Computed values

When the reaction HfCp(NMe2)3 → Hf(C5H5)(NMe2)2* + NMe2* (HfCp(NMe2)3 = (cyclopentadienyl)tris(dimethylamido)hafnium) on clean a-HfO₂ surface (1.19 nm² cell) is calculated with HSE06-D3(BJ)//r2SCAN+rVV10 (remark: r2SCAN+rVV10 missed its lab check on barriers; crowded by its periodic images; one patch of a glass that a learned potential made), the E_a from the adsorbed state is 0.35 eV.
When the reaction C10H23Si* + H2 → C10H24Si + H* at a full inhibitor layer of (dimethylamino)dimethyl(octyl)silane (bound by SiMe2(nOct)(NMe2) + H* → SiC10H23* + C2H7N; 0.7 per nm²) on model SiOCH: methylated a-SiO₂, 2.8 Si-CH₃ nm⁻², 1.4 OH nm⁻² (1.45 nm² cell) is calculated with rev-vdW-DF2//r2SCAN+rVV10 (remark: r2SCAN+rVV10 missed its lab check on layers' densities and losses; crowded by its periodic images; one patch of a glass that a learned potential made; the slab may have a lower form), the E_a from the adsorbed state is 2.53 eV and the transition-state energy relative to the separated reactants is 2.44 eV.
We ran RPBE//r2SCAN+rVV10 on the reaction C8H17S* → C8H16 + SH* at a full inhibitor layer of 1-octanethiol (bound by OctSH → C8H17S* + ½ H2; 5.6 per nm²) on pristine TiN(100) (1.78 nm² cell) (remark: r2SCAN+rVV10 missed its lab check on layers' densities and losses) and found that its activation energy E_a is 2.87 eV, its energy change of reaction, with the products still adsorbed is 0.40 eV, its reaction energy with products at infinite separation is -1.70 eV and its product desorption energy is -2.09 eV.
When the reaction C5H13O3Si* + H* → C5H14O3Si at a full inhibitor layer of trimethoxy(propyl)silane (bound by Si(nPr)(OMe)3 + H* → SiC5H13O2* + CH4O; 2.0 per nm²) on amorphous WO₃ surface bearing 4.1 OH groups per square nanometer, a model of the native oxide on W metal (1.46 nm² cell) is calculated with optB88-vdW//r2SCAN+rVV10 (remark: r2SCAN+rVV10 missed its lab check on layers' densities and losses; one patch of a glass that a learned potential made; the reference surface relaxed to a lower form), the activation energy E_a is 1.87 eV and the energy change of reaction, with the products still adsorbed is 0.63 eV.
When the reaction N-H* + Ni(dmap)2 → N-Ni(dmap)* + Hdmap (Ni(dmap)2 = bis(1-dimethylamino-2-propoxo)nickel) on NH₂/NH-terminated amorphous Si₃N₄ (4.3 NH₂/nm², 4.3 NH/nm²) (2.33 nm² cell) is calculated with HSE06-D3(BJ)//r2SCAN+rVV10 (remark: r2SCAN+rVV10 missed its lab check on barriers; a lower, reacted state exists; a structure isn't fully relaxed; its edge-sharing tetrahedra may be unusually reactive; its electronic state is in doubt; one patch of a glass that a learned potential made; the slab has a lower form), the E_a from the adsorbed state is 1.05 eV.
When the reaction C5H4N* + H2O → pyridine + OH* at a full inhibitor layer of pyridine (bound by pyridine → C5H4N* + H*; 3.8 per nm²) on bare C54 TiSi₂(001) surface (1.57 nm² cell) is calculated with rev-vdW-DF2//r2SCAN+rVV10 (remark: r2SCAN+rVV10 missed its lab check on layers' densities and losses; the slab has a lower form), the E_a from the adsorbed state is 0.74 eV and the transition-state energy relative to the separated reactants is 0.34 eV.
We ran optB88-vdW//r2SCAN+rVV10 on the reaction Ru(CO)3(chd·H)* + H2 → RuH(CO)3(chd·H)* + H* (with that H on an atom that held the fragment) on amorphous TiO2 with 4.1 OH per nm², carrying the product of O-H* + Ru(chd)(CO)3 → O-Ru(CO)3(chd·H)* (1.46 nm² cell) (remark: not checked against measurements; one patch of a glass that a learned potential made; the saddle may be that of another motion) and found that its E_a from the adsorbed state is 1.14 eV and its transition-state energy relative to the separated reactants is 1.01 eV.
When the reaction RuO4 → RuO3* + O* on clean (100) surface of copper (1.01 nm² cell) is calculated with r2SCAN+rVV10 (remark: this method missed its lab check on barriers; a higher saddle may lie on the way; the path was followed in a higher electronic state), the E_a from the adsorbed state is 0.22 eV and the transition-state energy relative to the separated reactants is -3.45 eV.
We ran optB88-vdW//r2SCAN+rVV10 on the reaction O-H* + MoF6 → O-MoF5* + HF (with that O pulled off the surface in the product's settled form) on hydroxylated wurtzite ZnO(0001), with 5.6 bridging OH per nm² (1.08 nm² cell) (remark: r2SCAN+rVV10 missed its lab check on barriers; includes a rearrangement of the surface; the polar slab has an unscreened field; the saddle may be that of another motion) and found that its E_a from the adsorbed state is 0.95 eV.
When the reaction PH2(tBu) → PH2* + tBu* (opening one of the surface's Si-Ge bonds; PH2(tBu) = (tert-butyl)phosphine) on dimerized (100) face of Si₀.₅Ge₀.₅ (2×1 reconstruction, every dimer atom singly H-terminated) (1.22 nm² cell) is calculated with r2SCAN+rVV10 (remark: this method missed its lab check on barriers; a lower path may exist; one random arrangement of the alloy), the E_a from the adsorbed state is 2.09 eV and the transition-state energy relative to the separated reactants is 1.73 eV.
We ran r2SCAN+rVV10 on the reaction N-H* + Ru(tmm)(CO)3 → N-Ru(CO)3(tmm·H)* (Ru(tmm)(CO)3 = tricarbonyl(trimethylenemethane)ruthenium) on Si(100)-(2×1), with one NH2 and one H on each dimer, and every NH2 on the same side of the row (1.18 nm² cell) (remark: this method missed its lab check on barriers; the saddle may be that of another motion) and found that its E_a from the adsorbed state is 1.08 eV and its transition-state energy relative to the separated reactants is 0.59 eV.
We ran HSE06-D3(BJ)//r2SCAN+rVV10 on the reaction Ru(PhEt)(Et-chd·H)* + H2 → Ru(Et-chd·H)(H2)* + PhEt (with further changes of bonds, with the co-reactant's H-H bond parted) on hydroxylated monoclinic ZrO2(-111), with 4.5 bridging OH per nm², carrying the product of O-H* + Ru(PhEt)(Et-chd) → O-Ru(PhEt)(Et-chd·H)* (1.33 nm² cell) (remark: not checked against measurements; a lower path may exist; an unconfirmed saddle; other bonds change too; the saddle may be that of another motion) and found that its E_a from the adsorbed state is 1.11 eV and its transition-state energy relative to the separated reactants is 0.88 eV.
When the reaction C5H13O2Si* + H2 → C5H14O2Si + H* at a full inhibitor layer of trimethoxy(propyl)silane (bound by Si(nPr)(OMe)3 → SiC5H13O2* + CH2O* + ½ H2; 2.0 per nm²) on clean (110) surface of molybdenum (1.54 nm² cell) is calculated with rev-vdW-DF2//r2SCAN+rVV10 (remark: r2SCAN+rVV10 missed its lab check on layers' densities and losses; a lower path may exist; an unconfirmed saddle; the saddle may be that of another motion), the E_a from the adsorbed state is 0.98 eV and the transition-state energy relative to the separated reactants is 0.93 eV.
When the reaction MoO2(acac)2 → C10H13MoO6* + H* (by C-H scission, on the surface's metal atoms; MoO2(acac)2 = bis(acetylacetonato)dioxomolybdenum) on pristine cubic TaN(100), distorted (1.54 nm² cell) is calculated with RPBE//r2SCAN+rVV10 (remark: r2SCAN+rVV10 missed its lab check on barriers; a structure isn't fully relaxed; crowded by its periodic images; its electronic state is in doubt; other bonds change too; the adsorbed molecule has a nearly broken bond; the ideal slab's distortion is peculiar to this cell), the E_a from the adsorbed state is 0.61 eV.
When the reaction O-H* + MoO2(acac)2 → O-MoO2(acac)* + Hacac (MoO2(acac)2 = bis(acetylacetonato)dioxomolybdenum) at a full inhibitor layer of (dimethylamino)trimethylsilane (bound by SiMe3(NMe2) + H* → SiC3H9* + C2H7N; 2.7 per nm²), less one molecule per cell, on amorphous Al₂O₃ with 7.2×10¹⁴ OH/cm² (1.11 nm² cell) is calculated with HSE06-D3(BJ)//r2SCAN+rVV10 (remark: not checked against measurements; crowded by its periodic images; one patch of a glass that a learned potential made; the slab has a lower form), the E_a from the adsorbed state is 0.97 eV.
When the reaction Ru(EtCp)2 → C14H17Ru* + H* (by C-H scission, on the surface's metal atoms; Ru(EtCp)2 = bis(ethylcyclopentadienyl)ruthenium) on 0.50 ML O/W(110) in the (2×1) phase (3-fold hollow sites) (1.13 nm² cell) is calculated with RPBE//r2SCAN+rVV10 (remark: r2SCAN+rVV10 missed its lab check on barriers), the E_a from the adsorbed state is 1.15 eV and the transition-state energy relative to the separated reactants is 1.64 eV.
When the reaction Hf(OiPr)4 → C12H27HfO4* + H* (by C-H scission; Hf(OiPr)4 = tetraisopropoxohafnium) on clean (111) surface of platinum (1.67 nm² cell) is calculated with rev-vdW-DF2//r2SCAN+rVV10 (remark: r2SCAN+rVV10 missed its lab check on barriers; its electronic state is in doubt), the E_a from the adsorbed state is 0.37 eV and the transition-state energy relative to the separated reactants is -1.91 eV.
We ran rev-vdW-DF2//r2SCAN+rVV10 on the reaction MoO2Cl2 → MoO2Cl2* (in which the surface's Ge-Ge bond parts) on germanium (100) surface, 2×1 dimer reconstruction, with one hydrogen atom on each dimer atom (1.28 nm² cell) (remark: r2SCAN+rVV10 missed its lab check on barriers; its electronic state is in doubt) and found that its E_a from the adsorbed state is 1.22 eV and its transition-state energy relative to the separated reactants is 0.84 eV.